Compound & Space group & Functional & Result \\
\hline
melilite-type CoK$_2$O$_7$V$_2$ & - & r²SCAN+U shifted to the HSE06 gap & real part of the refractive index at 589 nm with the electric field perpendicular to c 1.92; n (E ∥ c, λ = 589 nm) 1.88 \\
C$_{12}$H$_{16}$CdN$_2$O$_8$ & C2/m, monoclinic & r²SCAN+rVV10 shifted to the HSE06 gap & refractive index at 589 nm for light polarized along b 1.51; refractive index nearly perpendicular to (100) at a wavelength of 589 nm 1.81; RI at 589 nm (4° from the c axis) 1.84 \\
C$_{16}$H$_{19}$BrN$_2$O$_2$ & P2$_1$, monoclinic & r²SCAN+rVV10 shifted to the HSE06 gap & refractive index at 589 nm for light polarized along b 1.67; RI at 589 nm (9° from the c axis) 1.77; refractive index nearly perpendicular to (100) at a wavelength of 589 nm 1.81 \\
CdCs$_2$P$_2$Rb$_2$ & R$\bar{3}$m, rhombohedral & r²SCAN+rVV10 shifted to the HSE06 gap & real part of the refractive index at 589 nm with the electric field perpendicular to c 2.50; n (E ∥ c, λ = 589 nm) 3.37 \\